Task: estimate the HSE06 hybrid DFT result for Si on C's site near the interface of SiO2 on the polar faces of 4H-SiC (model 3) (6.4 Å into the 4H-SiC from interface 1, the Si face, (0001), of 4H-SiC against SiO2, at a site bonded to 4 Si) (remark: one site in one model).
Answer: net spin magnetic moment in charge state +2 0.00 μ_B, d(Si–Si), shortest bond of the Si atom, q = +2 2.175 Å and IAO charge on the silicon atom (q = +2) -0.01 e